formula  symmetry  theory  result
orthorhombic RuOI$_{2}$  Immm, No. 71  r2SCAN+rVV10  calculated band gap 0.00 eV
orthorhombic TlHBr  Immm, No. 71  r2SCAN+rVV10  electrons per atom (filled shells, Tl 6s) 1.9; band centre from the valence band top (filled shells, Tl 6s) -3.64 eV; electrons per atom (filled shells, Tl 6p) 0.8; electrons per atom (filled shells, H 1s) 1.0; band centre from the valence band top (filled shells, H 1s) -5.79 eV; electrons per atom (filled shells, Br 4p) 5.4
HfZrCTe  P63mc  r2SCAN meta-GGA  states at the Fermi level 0.19 per eV per atom
monoclinic CeBr$_{4}$ (cerium tetrabromide)  P2/c, No. 13  r2SCAN+rVV10  hole mass (along b) 1.6 m_e; hole mass (at 2° from [101]) 1.8 m_e; hole mass (along [10−1]) 31 m_e
Ba4MgSbO8  Cmmm  r2SCAN meta-GGA  net moment 0.07 μB per atom
hexagonal In$_{2}$PdIrMg$_{4}$  P$\bar{6}$m2, No. 187  r2SCAN meta-GGA  energy of formation -0.42 eV per atom
Sr4RuNbO8  Cmmm  r2SCAN meta-GGA  density 5.63 g/cm³
tetragonal Al$_{5}$RhRu$_{4}$  P4/mmm, No. 123  r2SCAN meta-GGA  resistivity times mean free path along worst axis 12.4 ×10⁻¹⁶ Ω m²
hexagonal Ir$_{3}$Y$_{5}$  P6$_{3}$/mcm, No. 193  r2SCAN meta-GGA  reflectance (450 nm) 51 %; reflectance (550 nm) 52 %; reflectance (633 nm) 57 %; reflectance (650 nm) 59 %
monoclinic AuRbGeS$_{3}$  C2/m, No. 12  r2SCAN+rVV10  nearest neighbours (Ge–S) 2.19 Å; nearest neighbours (Au–S) 2.30 Å; nearest neighbours (Rb–S) 3.50 Å
trigonal Ca$_{2}$Sr  P$\bar{3}$m1, No. 164  r2SCAN meta-GGA  permittivity at 633 nm (ε1) -9.1; permittivity at 633 nm (ε2) 4.4
orthorhombic MnCuLa$_{2}$Sr$_{2}$O$_{8}$  Pmmm, No. 47  r2SCAN+U  electrons per atom (filled shells, Mn 3d) 4.9; band centre from the Fermi level (filled shells, Mn 3d) -4.47 eV; electrons per atom (filled shells, O 2p) 5.0; band centre from the Fermi level (filled shells, O 2p) -3.33 eV
orthorhombic AgPd$_{8}$Sb$_{2}$  Immm, No. 71  r2SCAN meta-GGA  resistivity times mean free path along worst axis 19.9 ×10⁻¹⁶ Ω m²
tetragonal Cu$_{2}$Pd$_{5}$Th  I4/mmm, No. 139  r2SCAN meta-GGA  field gradient Vzz (Cu) -0.11 ×10²¹ V/m²; field gradient's asymmetry (Cu) 0.00; quadrupole coupling size (Cu) 0.562 MHz; highest NQR line (Cu) 0.281 MHz
trigonal MnAg$_{2}$Rb$_{3}$Br$_{8}$  P$\bar{3}$m1, No. 164  HSE06 hybrid DFT  calculated band gap 0.00 eV
monoclinic Fe$_{6}$Mn$_{6}$Zr  Cm, No. 8  r2SCAN meta-GGA  net moment 1.50 μB per atom
tetragonal RuCoCsP$_{2}$  I$\bar{4}$m2, No. 119  HSE06 hybrid DFT  calculated band gap 0.00 eV
trigonal Co$_{3}$K$_{6}$Br$_{14}$  P3, No. 143  r2SCAN+U+rVV10  states at the Fermi level per eV per atom of its element (Co 3d) 0.73; states at the Fermi level per eV per atom of its element (Br 4p) 0.67
Cr2Ru3Ir3  Pm  r2SCAN meta-GGA  volume 13.6 Å³ per atom
monoclinic Sn$_{2}$Zn$_{2}$SbAs$_{3}$  C2, No. 5  r2SCAN+rVV10  energy of formation -0.19 eV per atom
sodium cerium manganese selenide (Na₃Ce₂MnSe₆)  C2/m  r2SCAN+rVV10  energy of formation -1.62 eV per atom
orthorhombic Pt$_{6}$Ir$_{2}$Rh  Fmmm, No. 69  r2SCAN meta-GGA  mean Bader basin volume (Rh) 13.1 Å³; mean Bader basin volume (Ir) 14.7 Å³; mean Bader basin volume (Pt) 15.3 Å³
rhombohedral NiFeTi$_{2}$Sb$_{2}$  R3m, No. 160  r2SCAN meta-GGA  distance to the next valence band 0.33 eV
orthorhombic FeF$_{4}$ (iron tetrafluoride)  P2$_{1}$2$_{1}$2$_{1}$, No. 19  r2SCAN+U  gap slope with pressure -77.4 meV/GPa; calculated gap slope with log volume 2.21 eV; calculated least direct gap slope with log volume 2.38 eV; log moment slope with log volume 0.02; hydrostatic bulk modulus 28.6 GPa
monoclinic OsAg$_{3}$I$_{2}$Br$_{6}$  C2/m, No. 12  r2SCAN+rVV10  mean Bader charge (Ag) 0.49 e; mean Bader charge (Os) 1.14 e; mean Bader charge (I) -0.25 e; mean Bader charge (Br) -0.35 e
monoclinic AmK$_{3}$O$_{4}$  P2/c, No. 13  r2SCAN meta-GGA  site moments (Am) 3.96 μB
RbTl2NbBr8  P2/m  r2SCAN+rVV10  hole mass (along c) 0.48 m_e; hole mass (along b) 0.82 m_e; hole mass (normal to the bc plane) 8.7 m_e
ordered Rb₁.₅K₀.₅NpSe₃  C2/m  r2SCAN+rVV10  mean electron mass 19.00 electron masses
triclinic PuRbH$_{2}$Cl$_{8}$  P$\bar{1}$, No. 2  r2SCAN+rVV10 shifted to the HSE06 gap  refractive index at long wavelengths 1.80; electronic permittivity 3.23; refractive index at 589 nm 1.90; birefringence at long wavelengths 0.059; birefringence at 589 nm 0.091; onset of direct absorption at 1 per μm 2.56 eV
tetragonal Sn$_{3}$Pd$_{12}$Zr  P4/mmm, No. 123  r2SCAN meta-GGA  volume 16.0 Å³ per atom
trigonal SnTi$_{3}$CN  P$\bar{3}$m1, No. 164  r2SCAN meta-GGA  volume 12.9 Å³ per atom
rhombohedral NbBa$_{3}$LiO$_{6}$  R$\bar{3}$c, No. 167  r2SCAN meta-GGA  hole mass (in the ab plane) 6.4 m_e; hole mass (along c) 2.6 m_e